## wurtzite ZnSe (space group P63mc)
LDA results
hole eff. mass (directional harmonic avg.): 0.234 m_0
experiment: ZnSe (zincblende, F-43m): hole mass 0.6 m_e

## trigonal ScCu2GaO4 (space group P-3m1, trigonal), +3% biaxial strain in the (0001) plane
PBEsol results
hole eff. mass (directional harmonic avg.): 2.870 m_0
energy relative to the unstrained structure: 14.41 meV per atom
mean biaxial stress (tension positive): 6.512 GPa

## GeSi2O6 (space group C2), -1.2% uniaxial strain along [100]
PBE+D3(BJ) results
remark: doubtful
hole eff. mass (directional harmonic avg.): 3.427 m_0

## AlAs, -0.5% biaxial strain in the (001) plane
GLLB-SC results
hole eff. mass (directional harmonic avg.): 0.279 m_0